First-principles data

1. TiP2O6F2 (space group P-3), at 1 GPa: SevenNet-0+D3(BJ) (machine-learned potential) volume 13 Å3/atom
2. tetragonal Ir3Pt5 (space group P4/mmm): GGA-PBEsol (remark: doubtful) electronic density of states near the Fermi level (within about 0.2 eV) 1.593 states/eV per atom